First-principles data

| Formula | Case | Functional | Remark | Result |
|---|---|---|---|---|
| bare W(110) | reaction MoCp2H2 → MoH(C5H5)2* + H* (MoCp2H2 = bis(cyclopentadienyl)dihydridomolybdenum) at a full inhibitor layer of butanethiol (bound by BuSH → C4H9* + S* + ½ H2; 2.7 per nm²), less one molecule per cell,, 1.48 nm² cell, gas at 10 Pa | transition-state theory on rev-vdW-DF2//r2SCAN+rVV10 | not checked against measurements; its electronic state is in doubt; the inhibitors move aside, over an unknown barrier; with estimated vibrations | Arrhenius activation energy of the reaction from the adsorbed state (250 °C) 0.55 eV; log10 of the rate constant of the reaction from the adsorbed state in s⁻¹ (250 °C) 7.8; log10 of the reverse rate constant in s⁻¹ (250 °C) 5.0; log10 of the reaction probability per collision (250 °C) 0.0 |
| amorphous SiO2 with 4.1 OH per nm² | reaction O-H* + MoO2Cl2 → O-MoO2Cl* + HCl at a full inhibitor layer of pivalic acid (bound by tBuCOOH + OH* → C5H9O2* + H2O; 2.8 per nm²), less one molecule per cell,, 1.45 nm² cell, gas at 10 Pa | transition-state theory on optB88-vdW//r2SCAN+rVV10 | not checked against measurements; one patch of a glass that a learned potential made; the slab has a lower form; with estimated vibrations | Arrhenius activation energy of the reaction from the adsorbed state (400 °C) 0.73 eV; log10 of the rate constant of the reaction from the adsorbed state in s⁻¹ (400 °C) 7.7; log10 of the reverse rate constant in s⁻¹ (400 °C) 10.6; log10 of the reaction probability per collision (400 °C) -5.0 |
| amorphous Al2O3 with 7.2 OH/nm² | reaction O-H* + SiMe2(nBu)(NMe2) → O-SiMe2(nBu)* + HNMe2 (SiMe2(nBu)(NMe2) = butyl(dimethylamino)dimethylsilane), lateral cell area 2.22 nm², under 10 Pa of gas | transition-state theory on ωB97M-V//r2SCAN+rVV10 | r2SCAN+rVV10 missed its lab check on sticking probabilities; a lower path may exist; one patch of a glass that a learned potential made; the slab has a lower form | Arrhenius activation energy of the reaction from the adsorbed state (250 °C) 1.12 eV; log10 of the rate constant of the reaction from the adsorbed state in s⁻¹ (250 °C) 1.4; log10 of the reverse rate constant in s⁻¹ (250 °C) -2.5; log10 of the reaction probability per collision (250 °C) -6.0 |
| amorphous Si3N4 with 4.3×10¹⁴ cm⁻² NH2 and 4.3×10¹⁴ cm⁻² NH | reaction N-H* + Ru(EtCp)(dmpd) → N-Ru(EtCp)* + Hdmpd (Ru(EtCp)(dmpd) = (2,4-dimethylpentadienyl)(ethylcyclopentadienyl)ruthenium) at a full inhibitor layer of acetylacetone (enol) (bound by Hacac + NH2* → C5H7O2* + NH3; 3.4 per nm²), lateral cell area 1.16 nm², under 10 Pa of gas | transition-state theory on HSE06-D3(BJ)//r2SCAN+rVV10 | not checked against measurements; from a constrained structure, not a true saddle; its edge-sharing tetrahedra may be unusually reactive; one patch of a glass that a learned potential made; other bonds change too; the slab has a lower form; with estimated vibrations | Arrhenius activation energy of the reaction from the adsorbed state (250 °C) 6.48 eV; log10 of the rate constant of the reaction from the adsorbed state in s⁻¹ (250 °C) -48.2; log10 of the reaction probability per collision (250 °C) -60.9 |
| bare Ru(0001) slab | reaction Ru(tmm)(CO)3 → Ru(tmm)(CO)2* + CO* (Ru(tmm)(CO)3 = tricarbonyl(trimethylenemethane)ruthenium) at a full inhibitor layer of aniline (bound by aniline → C6H6N* + ½ H2; 1.9 per nm²), less one molecule per cell,, lateral cell area 1.57 nm², under 10 Pa of gas | transition-state theory on r2SCAN+rVV10 | not checked against measurements; with estimated vibrations | Arrhenius activation energy of the reaction from the adsorbed state (250 °C) 0.12 eV; log10 of the prefactor of the reaction from the adsorbed state in s⁻¹ (250 °C) 13.1; log10 of the rate constant of the reaction from the adsorbed state in s⁻¹ (250 °C) 12.0; log10 of the reverse rate constant in s⁻¹ (250 °C) 10.7; log10 of the forward rate per site in s⁻¹, ignoring the reverse reaction (250 °C) 4.2 |
| amorphous HfO2 with 6.7 OH per nm² | reaction O-H* + Hf(NMe2)4 → O-Hf(NMe2)3* + HNMe2 (Hf(NMe2)4 = tetrakis(dimethylamido)hafnium) at a full inhibitor layer of ethanol (bound by EtOH + OH* → C2H5O* + H2O; 5.9 per nm²), less one molecule per cell,, 1.19 nm² cell, gas at 10 Pa | transition-state theory on r2SCAN+rVV10 | not checked against measurements; an unconfirmed saddle; one patch of a glass that a learned potential made; with estimated vibrations | Arrhenius activation energy of the reaction from the adsorbed state (250 °C) 0.89 eV; log10 of the prefactor of the reaction from the adsorbed state in s⁻¹ (250 °C) 9.9; log10 of the rate constant of the reaction from the adsorbed state in s⁻¹ (250 °C) 1.3; log10 of the reverse rate constant in s⁻¹ (250 °C) 12.2; log10 of the reaction probability per collision (250 °C) -10.8 |
| bare Mo(110) slab | reaction C6H17N2Si* + H2O → SiMe2(NMe2)2 + OH* at a full inhibitor layer of bis(dimethylamino)dimethylsilane (bound by SiMe2(NMe2)2 → SiC6H17N2* + ½ H2; 2.0 per nm²), lateral cell area 1.54 nm², under 10 Pa of gas | transition-state theory on rev-vdW-DF2//r2SCAN+rVV10 | r2SCAN+rVV10 missed its lab check on layers' densities and losses; includes a rearrangement of the surface | Arrhenius activation energy of the reaction from the adsorbed state (250 °C) 0.50 eV; log10 of the rate constant of the reaction from the adsorbed state in s⁻¹ (250 °C) 8.4 |
| TiN (100), bare | reaction Ru(dmbd)(CO)3 → Ru(dmbd)(CO)2* + CO* (Ru(dmbd)(CO)3 = tricarbonyl(2,3-dimethylbutadiene)ruthenium) at a full inhibitor layer of acetylacetone (enol) (bound by Hacac → C5H7O2* + ½ H2; 3.4 per nm²), less one molecule per cell,, lateral cell area 1.78 nm², under 10 Pa of gas | transition-state theory on r2SCAN+rVV10 | not checked against measurements; its electronic state is in doubt; with estimated vibrations | Arrhenius activation energy of the reaction from the adsorbed state (250 °C) 1.01 eV; log10 of the prefactor of the reaction from the adsorbed state in s⁻¹ (250 °C) 11.8; log10 of the rate constant of the reaction from the adsorbed state in s⁻¹ (250 °C) 2.0; log10 of the forward rate per site in s⁻¹, ignoring the reverse reaction (250 °C) -8.8 |
| bare Cu(111) slab | reaction [C4H9O3P]H* + HfCp(NMe2)3 → [C4H9O3P]Hf(C5H5)(NMe2)2* + HNMe2 (HfCp(NMe2)3 = (cyclopentadienyl)tris(dimethylamido)hafnium) at a full inhibitor layer of butylphosphonic acid (bound by BuPO3H2 → PC4H10O3* + ½ H2; 5.4 per nm²), less one molecule per cell,, lateral cell area 1.48 nm², under 10 Pa of gas | transition-state theory on r2SCAN+rVV10 | not checked against measurements; from a constrained structure, not a true saddle; the reference layer relaxed to a lower form; with estimated vibrations | Arrhenius activation energy of the reaction from the adsorbed state (250 °C) 1.59 eV; log10 of the prefactor of the reaction from the adsorbed state in s⁻¹ (250 °C) 12.7; log10 of the rate constant of the reaction from the adsorbed state in s⁻¹ (250 °C) -2.6; log10 of the reverse rate constant in s⁻¹ (250 °C) 9.6; log10 of the reaction probability per collision (250 °C) -17.1 |
| bare C54-TiSi2(001) | reaction MoO2Cl2 → MoO2Cl* + Cl* at a full inhibitor layer of acetylacetone (enol) (bound by Hacac → C5H7O2* + H*; 2.6 per nm²), 1.57 nm² cell, gas at 10 Pa | transition-state theory on rev-vdW-DF2//r2SCAN+rVV10 | not checked against measurements; from a constrained structure, not a true saddle; the adsorbed precursor is ionized, so this holds only at about one per cell; the inhibitors move aside, over an unknown barrier; the slab has a lower form; the top may be a constrained point on the way into the layer; with estimated vibrations | Arrhenius activation energy of the reaction from the adsorbed state (400 °C) 0.18 eV; log10 of the rate constant of the reaction from the adsorbed state in s⁻¹ (400 °C) 10.8; log10 of the forward rate per site in s⁻¹, ignoring the reverse reaction (400 °C) 3.8 |
| amorphous TiO2 with 4.1 OH/nm² | reaction Mo(cht)(CO)3 → Mo(cht)(CO)2* + CO (Mo(cht)(CO)3 = tricarbonyl(cycloheptatriene)molybdenum), lateral cell area 1.46 nm², under 10 Pa of gas | transition-state theory on rev-vdW-DF2//r2SCAN+rVV10 | this method missed its lab check on sticking probabilities; one patch of a glass that a learned potential made; with estimated vibrations | Arrhenius activation energy of the reaction from the adsorbed state (250 °C) 1.60 eV; log10 of the rate constant of the reaction from the adsorbed state in s⁻¹ (250 °C) -2.7; log10 of the reverse rate constant in s⁻¹ (250 °C) 8.7; log10 of the reaction probability per collision (250 °C) -13.7 |
| bare cubic TaN(100), distorted | reaction HfI4 → HfI3* + I*, lateral cell area 1.54 nm², under 10 Pa of gas | transition-state theory on rev-vdW-DF2//r2SCAN+rVV10 | this method missed its lab check on sticking probabilities; its electronic state is in doubt; the ideal slab's distortion is peculiar to this cell | Arrhenius activation energy of the reaction from the adsorbed state (250 °C) 0.70 eV; log10 of the rate constant of the reaction from the adsorbed state in s⁻¹ (250 °C) 6.2 |
| amorphous Ta2O5 with 4.7 OH/nm² | reaction O-H* + Ru(dmpd)2 → O-Ru(dmpd)* + Hdmpd (Ru(dmpd)2 = bis(2,4-dimethylpentadienyl)ruthenium), lateral cell area 1.27 nm², under 10 Pa of gas | transition-state theory on optB88-vdW//r2SCAN+rVV10 | r2SCAN+rVV10 missed its lab check on sticking probabilities; a higher saddle may lie on the way; an upper limit; one patch of a glass that a learned potential made; the slab has a lower form | Arrhenius activation energy of the reaction from the adsorbed state (250 °C) 0.35 eV; log10 of the rate constant of the reaction from the adsorbed state in s⁻¹ (250 °C) 9.2; log10 of the reaction probability per collision (250 °C) 0.0 |
| amorphous WO3 with 4.1 OH per nm² (a model of tungsten's native oxide) | reaction O-H* + HfCl4 → O-HfCl3* + HCl at a full inhibitor layer of (dimethylamino)trimethylsilane (bound by SiMe3(NMe2) + H* → SiC3H9* + C2H7N; 2.7 per nm²), less one molecule per cell,, 1.46 nm² cell, gas at 10 Pa | transition-state theory on r2SCAN+rVV10 | not checked against measurements; from a constrained structure, not a true saddle; one patch of a glass that a learned potential made; with estimated vibrations | Arrhenius activation energy of the reaction from the adsorbed state (250 °C) 1.64 eV; log10 of the prefactor of the reaction from the adsorbed state in s⁻¹ (250 °C) 13.0; log10 of the rate constant of the reaction from the adsorbed state in s⁻¹ (250 °C) -2.9; log10 of the reaction probability per collision (250 °C) -10.0 |